Simulation summary

crystal  space group  system  method  remark  result
bare TiN(100) surface  -  one impact of a neutral 5 eV H atom, incidence angle 0°, b = 1.08 Å from the topmost N and b = 1.12 Å from Ti 0.2 Å below the top, T<sub>slab</sub> = 0 K, depth below the uppermost host atom, negative above  r²SCAN molecular dynamics  the total energy wasn't well conserved; one trajectory, not a mean; leaves out the loss to the electrons, which may be larger  E<sub>kin</sub> of the slab at 71.2 fs 0.88 eV
regular C-C bond near the SiO<sub>2</sub>/4H-SiC interface (polar faces, model 4)  -  1.1 Å into the 4H-SiC from interface 1, the Si face, (0001), of 4H-SiC against SiO2, total charge 0, reaction: C-C + H2S → C-SH + H-C  r²SCAN+rVV10  one path at one site in one model; an end point may not be fully relaxed; more than one step, with one saddle converged; not checked against measurements  activation barrier in the forward direction 3.02 eV
ferroelectric o-phase (Pca21) ZrO<sub>2</sub> (001) layer between two grounded W (110) contacts  -  thickness 8 cation planes, bcc W matched in-plane to the film, ideal abrupt single-domain model, P measured from the cubic fluorite reference, per outermost cation at the top interface 1/2 O taken out and 1/2 N put in, P directed at the top interface  TASK on r²SCAN+rVV10 geometries  not checked against measurements  through-thickness electric field in the film (positive along P, negative against it) -1.2 MV/cm
a Si dangling bond (backed by two Si and one O) near the interface of SiO2 on Si(001)  -  1.2 Å into the Si from interface 1, total charge 0, reaction: Si-H → bare Si + H on a nearby anion  r²SCAN  one path at one site in one model; the same calculation in HSE06 missed its lab check  activation barrier in the forward direction 2.99 eV
Si(111), with one Cl on each top Si atom  -  surface Cl atom (bonded to Si; 3.3 Å above the adsorbate-free surface's top heavy atom) beside reacted ClF3 (split into Cl (on Si), 2 × F (on Si) and Cl2FSi (with Cl2Si from the slab, with no bond to the surface)), coverage 0.87 per nm²  r²SCAN on r²SCAN+rVV10 geometries  other products may be lower  atoms-in-molecules (AIM) charge on Cl in the ground state -0.73 e; atoms-in-molecules (AIM) charge on Cl with the core vacancy present and its charge counted 0.07 e
As_2O≡Ga• near Al<sub>2</sub>O<sub>3</sub> on cation-terminated In<sub>0.5</sub>Ga<sub>0.5</sub>As(001)  -  0.5 Å into the In0.5Ga0.5As from interface 1, the upper cation-terminated (001) face of In0.5Ga0.5As against Al2O3, total charge 0, reaction: Ga-H + H2O → Ga-OH + H2  r²SCAN+rVV10  one path at one site in one model; the products have a lower arrangement; not checked against measurements  energy of the final configuration relative to an isolated uncharged passivated centre and one H<sub>2</sub>O molecule in vacuum -0.62 eV
SiH<sub>2</sub>Cl<sub>2</sub>* → SiH<sub>2</sub>Cl* + Cl* step on Ni/Si-terminated NiSi(111) carrying 1.9 preadsorbed N,N'-dimethylacetamidinate (Me-amd) ligands per nm²  -  1.54 nm² cell, Me-amd: N,N'-dimethylacetamidinate  harmonic transition-state theory on r²SCAN+rVV10//rev-vdW-DF2  the same calculation in rev-vdW-DF2 missed its lab check on clean surfaces' barriers; the search may have missed a lower arrangement of the layer; getting through the layer probably has a higher barrier; an earlier saddle may be higher  log10 of the unblocked reaction probability per gas-surface encounter at 300 °C (no blocking by the layer) 0.0
amorphous multicomponent oxide with In, Ga and Zn cations in a mole ratio of 1:1:4  -  O atom (bonded to 2 In and 2 Zn; 3.37 Å from the defect) at an O vacancy holding one H (charge +1; as H on metal; the missing O was bonded to 2 In and 2 Zn; nearest metals In at 1.9 Å, Zn at 2.0 Å, Zn at 2.2 Å, In at 3.0 Å and Ga at 3.0 Å)  r²SCAN  not checked against measurements; a learned potential made the glass; without the cell's charged background, about 0.2 eV higher per unit of positive charge; with the core hole its sign may differ  O 1s binding energy shift without final-state effects, relative to the O average in the defect-free film -0.12 eV; O 1s binding energy shift in the initial-state approximation, relative to the same atom without the defect 0.06 eV
the reaction Ti(CH3CH(CH3)O)4(g) + 4 SiH2I2(g) → TiSi2(s) + 2 SiI4(g) + 4 CH3C(CH3)O(g) + 6 H2(g)  -  -  rev-vdW-DF2  this method missed its lab check, putting depositions too far uphill  reaction energy from total electronic energies 5.16 eV; Gibbs reaction energy at 200 °C, all gases at 1 bar each 0.00 eV; Gibbs reaction energy at 300 °C, all gases at 1 bar each -0.91 eV; Gibbs reaction energy at 400 °C, all gases at 1 bar each -1.82 eV
V_O close to the interface of SiO<sub>2</sub> with unstrained Si<sub>0.25</sub>Ge<sub>0.75</sub>(001)  -  0.4 Å into the Si0.25Ge0.75 from interface 2, at a site bonded to 2 Si, Fermi level at the VBM of Si0.25Ge0.75, against O2 molecules  HSE06  one site in one model; not checked against measurements  E<sub>form</sub>(q = 0) 4.47 eV
Al8SbAs7  F-43m  interstitial Ti, an ordered alloy  HSE06  -  nearest-neighbor Ti-Al distance (charge state +2) 2.69 Å; nearest-neighbor Ti-Al distance (charge state +1) 2.65 Å
amorphous In-Ga-Zn oxide (In:Ga:Zn = 2:1:2)  -  91 O atoms, defect-free, quenched sample 7  r²SCAN  not checked against measurements; a learned potential made the glass  standard deviation of the initial-state O 1s core-level shift across atoms 0.36 eV; minimum initial-state ΔBE(O 1s) referenced to the average BE -0.77 eV; largest upward shift of the O 1s core-level binding energy from its site-averaged value (initial-state model) 0.90 eV